Calculated properties

Q: What does r2SCAN+rVV10 give for a TiV$_{2}$C(001) slab (space group P4/nmm)?
A: The specific surface energy is 2.64 J/m^2.